DFT results

vdW-DF2 gives the (110) surface of Ca2Ti2SnO8 [C2/m] (5.3 Å film) a VBM depth below vacuum of 7.39 eV. TM gives vanadium on the Sb site in permingeatite (Cu3SbSe4) (sublattice concentration 1/4) (remark: doubtful: it includes the strain energy of another functional's geometry) a substitutional energy of -0.98 eV. PBEsol gives Ti6Co5Cu [Immm] a bulk modulus K of 177 GPa. SevenNet-0 (machine-learned potential) gives Ag substituting for Na (site 1 of 2) in Na2TlSbI6 [R3] (1 in 8) a substitutional energy of 2.21 eV. HISS gives Sr2MgSb2 [Cmc21] a computed bandgap energy of 1.62 eV. MS0 predicts that BaSr5In2Ga2Sn4 [C2] (remark: doubtful: it includes the strain energy of another functional's geometry) has a formation energy from the elements of -0.63 eV atom⁻¹. MVS gives the (110) surface of U2PtC2 [I4/mmm] (4.9 Å film) a net magnetic moment μ of 0.79 Bohr magnetons per atom. PBEsol predicts that Rb3As2 [C2/c] has a formation energy from the elements of -0.33 eV atom⁻¹.